Simulation summary

With TASK on r²SCAN geometries, we obtain for cubic SiC (3C, F-43m) with 3.7% of the carbon atoms replaced by bismuth (1.8×10²¹ cm⁻³) (periodic array of neutral dopants, at the undoped r2SCAN lattice, no spin-orbit coupling) (remark: not checked against measurements) a Fermi energy measured from the bottom of the conduction band in the dopant-free host with as many added electrons and a uniform neutralizing background of 0.766 eV. Calculations on selenium-doped InAs (F-43m) with a dopant concentration of 6.6×10²⁰ atoms/cm³ (3.7% of the arsenic replaced) (periodic array of neutral dopants, at the undoped r2SCAN+rVV10 lattice, no spin-orbit coupling) with DFT-r2SCAN (remark: not checked against measurements; the sampled k-points may miss some valleys) yield a Fermi energy measured from the bottom of the conduction band in the dopant-free host with as many added electrons and a uniform neutralizing background of 1.343 eV. Calculations on As-doped SnO2 (P42/mnm, 4.17% of Sn sites substituted, 1.1×10²¹ cm⁻³) (periodic array of neutral dopants, at the undoped r2SCAN lattice, no spin-orbit coupling) with TASK on r²SCAN geometries (remark: not checked against measurements) yield a Fermi energy measured from the bottom of the conduction band in the dopant-free host with as many added electrons and a uniform neutralizing background of 1.215 eV. Calculations on crystalline InGaZnO4 (R3m) at a substitutional Sn doping level of 1.4×10²¹/cm³ (Ga-site fraction 11.1%) (crystal with Ga and Zn in separate layers, periodic array of neutral dopants, at the undoped r2SCAN lattice, no spin-orbit coupling) with DFT-r2SCAN (remark: not checked against measurements) yield an EF − E_CBM of 1.296 eV. With LAK on r²SCAN geometries, we obtain for GaN:Ge (P6₃mc) with [Ge] = 6.1×10²⁰ cm⁻³ (1.39% of Ga sites) (periodic array of neutral dopants, at the undoped r2SCAN lattice, no spin-orbit coupling) (remark: not checked against measurements) an EF − E_CBM of 0.925 eV. With LAK on r²SCAN geometries, we obtain for ZnO (P63mc) with Hf on 2.08% of the Zn sites (8.8×10²⁰ cm⁻³) (periodic array of neutral dopants, at the undoped r2SCAN lattice, no spin-orbit coupling) (remark: not checked against measurements) a Fermi energy referenced to the CBM (RBA, dopant-free host, same electron density) of 1.437 eV and a DOS(EF) of the pristine host under equivalent rigid-band electron doping of 2.6e+21 per eV per cm³. Calculations on Si3Ge (space group P-4m2) in which As replaces 0.694% of the Si atoms (2.5×10²⁰ cm⁻³) (ordered alloy, periodic array of neutral dopants, site beside 2 Si and 2 Ge, at the undoped r2SCAN lattice, site symmetry mm2, no spin-orbit coupling) with DFT-r2SCAN (remark: not checked against measurements; another form is close in energy, and other methods may prefer it; the sampled k-points may miss some valleys) yield an EF − E_CBM of 0.251 eV. With LAK on r²SCAN geometries, we obtain for cubic SiC (3C, F-43m) with 3.12% of the silicon atoms replaced by antimony (1.5×10²¹ cm⁻³) (periodic array of neutral dopants, at the undoped r2SCAN lattice, no spin-orbit coupling) (remark: not checked against measurements) a Fermi energy referenced to the CBM (RBA, dopant-free host, same electron density) of 0.627 eV and a DOS(EF) of the pristine host under equivalent rigid-band electron doping of 4e+21 per eV per cm³. Calculations on Si-doped InP (F-43m, 6.25% of In sites substituted, 1.2×10²¹ cm⁻³) (periodic array of neutral dopants, at the undoped r2SCAN+rVV10 lattice, no spin-orbit coupling) with DFT-r2SCAN (remark: not checked against measurements; the sampled k-points may miss some valleys) yield an EF − E_CBM of 0.950 eV. With HSE06 on r²SCAN geometries, we obtain for GaN (P63mc) at a doping level of 1.2×10²¹ cm⁻³ (2.78% substitution of N by Te) (periodic array of neutral dopants, at the undoped r2SCAN lattice, no spin-orbit coupling) (remark: not checked against measurements) a Fermi energy measured from the bottom of the conduction band in the dopant-free host with as many added electrons and a uniform neutralizing background of 1.370 eV. Calculations on 3C-SiC (F-43m) at a substitutional Te doping level of 4.5×10²⁰/cm³ (0.926% of C sites) (periodic array of neutral dopants, at the undoped r2SCAN lattice, no spin-orbit coupling) with TASK on r²SCAN geometries (remark: not checked against measurements) yield a Fermi energy referenced to the CBM (RBA, dopant-free host, same electron density) of 0.501 eV and a DOS(EF) of the pristine host under equivalent rigid-band electron doping of 2.9e+21 per eV per cm³. Calculations on cubic In2O3 (Ia-3) doped with 1.9×10²¹ cm⁻³ Nb (6.25% of the In sites) (periodic array of neutral dopants, site beside 6 O, at the undoped r2SCAN lattice, site symmetry 2, no spin-orbit coupling) with LAK on r²SCAN geometries (remark: not checked against measurements; another form is close in energy, and other methods may prefer it) yield a Fermi energy referenced to the CBM (RBA, dopant-free host, same electron density) of 1.654 eV and a DOS(EF) of the pristine host under equivalent rigid-band electron doping of 2.4e+21 per eV per cm³. Calculations on antimony-doped SiGe (F-43m) with a dopant concentration of 8.7×10²⁰ atoms/cm³ (3.7% of the silicon replaced) (ordered alloy, periodic array of neutral dopants, at the undoped r2SCAN lattice, no spin-orbit coupling) with LAK on r²SCAN geometries (remark: not checked against measurements) yield an EF − E_CBM of 0.252 eV. Calculations on crystalline InGaZnO4 (R3m) at a substitutional Ti doping level of 1.4×10²¹/cm³ (Zn-site fraction 11.1%) (crystal with Ga and Zn in separate layers, periodic array of neutral dopants, at the undoped r2SCAN lattice, no spin-orbit coupling) with HSE06 on r²SCAN geometries (remark: not checked against measurements) yield a Fermi energy referenced to the CBM (RBA, dopant-free host, same electron density) of 1.329 eV and a DOS(EF) of the pristine host under equivalent rigid-band electron doping of 2e+21 per eV per cm³. Calculations on β-Ga2O3 (C2/m) with Ge on 8.33% of the Ga sites (3.2×10²¹ cm⁻³) (periodic array of neutral dopants, site beside 4 O, at the undoped r2SCAN lattice, site symmetry m, no spin-orbit coupling) with DFT-r2SCAN (remark: not checked against measurements; another form is close in energy, and other methods may prefer it) yield a Fermi energy referenced to the CBM (RBA, dopant-free host, same electron density) of 1.895 eV and a DOS(EF) of the pristine host under equivalent rigid-band electron doping of 3.6e+21 per eV per cm³. Calculations on ZnO:In (P6₃mc) with [In] = 5.9×10²⁰ cm⁻³ (1.39% of Zn sites) (periodic array of neutral dopants, at the undoped r2SCAN lattice, no spin-orbit coupling) with TASK on r²SCAN geometries (remark: not checked against measurements) yield a Fermi energy measured from the bottom of the conduction band in the dopant-free host with as many added electrons and a uniform neutralizing background of 0.793 eV. Calculations on crystalline InGaZnO4 (R3m) at a substitutional Hf doping level of 1.4×10²¹/cm³ (In-site fraction 11.1%) (crystal with Ga and Zn in separate layers, periodic array of neutral dopants, at the undoped r2SCAN lattice, site symmetry m, no spin-orbit coupling) with HSE06 on r²SCAN geometries (remark: not checked against measurements; another form is close in energy, and other methods may prefer it) yield an EF − E_CBM of 1.322 eV. Calculations on 4H-SiC (P63mc) with P on 0.781% of the Si sites (3.8×10²⁰ cm⁻³) (periodic array of neutral dopants, site beside 4 C (quasi-cubic), at the undoped r2SCAN lattice, site symmetry 3m, no spin-orbit coupling) with LAK on r²SCAN geometries (remark: not checked against measurements; another form is close in energy, and other methods may prefer it) yield an EF − E_CBM of 0.203 eV. With TASK on r²SCAN geometries, we obtain for InGaZnO4 (R3m) with Si on 11.1% of the Zn sites (1.4×10²¹ cm⁻³) (crystal with Ga and Zn in separate layers, periodic array of neutral dopants, at the undoped r2SCAN lattice, no spin-orbit coupling) (remark: not checked against measurements) an EF − E_CBM of 1.794 eV. With TASK on r²SCAN geometries, we obtain for monoclinic Ga2O3 (β phase, C2/m) with a substitutional Sn density of 6.3×10²⁰/cm³ (1.67% of the Ga lattice sites) (periodic array of neutral dopants, site beside 6 O, at the undoped r2SCAN lattice, site symmetry m, no spin-orbit coupling) (remark: not checked against measurements) an EF − E_CBM of 0.759 eV. With DFT-r2SCAN, we obtain for cubic In2O3 (Ia-3) doped with 1.9×10²¹ cm⁻³ Ti (6.25% of the In sites) (periodic array of neutral dopants, site beside 6 O, at the undoped r2SCAN lattice, site symmetry 2, no spin-orbit coupling) (remark: not checked against measurements; another form is close in energy, and other methods may prefer it) a Fermi energy referenced to the CBM (RBA, dopant-free host, same electron density) of 1.691 eV and a DOS(EF) of the pristine host under equivalent rigid-band electron doping of 2.4e+21 per eV per cm³. With HSE06 on r²SCAN geometries, we obtain for cubic SiC (3C, F-43m) with 3.7% of the silicon atoms replaced by tellurium (1.8×10²¹ cm⁻³) (periodic array of neutral dopants, at the undoped r2SCAN lattice, site symmetry -43m, no spin-orbit coupling) (remark: not checked against measurements; another form is close in energy, and other methods may prefer it) a Fermi energy referenced to the CBM (RBA, dopant-free host, same electron density) of 1.082 eV and a DOS(EF) of the pristine host under equivalent rigid-band electron doping of 5.9e+21 per eV per cm³. With DFT-r2SCAN, we obtain for β-Ga2O3 (C2/m) with Ta on 1.67% of the Ga sites (6.3×10²⁰ cm⁻³) (periodic array of neutral dopants, site beside 6 O, at the undoped r2SCAN lattice, no spin-orbit coupling) (remark: not checked against measurements) an EF − E_CBM of 0.839 eV. With DFT-r2SCAN, we obtain for crystalline InGaZnO4 (R3m) at a substitutional Nb doping level of 3.1×10²¹/cm³ (Ga-site fraction 25%) (crystal with Ga and Zn in separate layers, periodic array of neutral dopants, at the undoped r2SCAN lattice, site symmetry m, no spin-orbit coupling) (remark: not checked against measurements; another form is close in energy, and other methods may prefer it; the band is ill-defined, so it's taken as rigid; dopant states pin the Fermi level, so the carrier count is an estimate) an EF − E_CBM of 1.784 eV.